Computed values

Li₂MgTl (F4̄3m, #216) / PBE / volumetric mass density: 5.00 g cm⁻³ / formation energy ΔEcp relative to the most competing phases: -33 meV/atom / cohesive energy Ec: 1.89 eV atom⁻¹ / electronic density of states at the Fermi level N(EF): 0.293 per eV per atom
NiAl₂Cl₈ (C2/m, #12) / r2SCAN+rVV10 / volumetric mass density: 2.43 g cm⁻³ / formation energy ΔEcp relative to the most competing phases: 42 meV/atom / cohesive energy Ec: 3.70 eV atom⁻¹
BeTiN₂ (P3m1, #156) / r2SCAN+rVV10 / volumetric mass density: 4.01 g cm⁻³ / cohesive energy Ec: 6.09 eV atom⁻¹
aragonite-type SrCO₃ / r²SCAN / volumetric mass density: 3.80 g cm⁻³ / formation energy ΔEcp relative to the most competing phases: -455 meV/atom / cohesive energy Ec: 6.05 eV atom⁻¹ [expt.: density 3.72 g/cm³ (strontianite, 298 K)]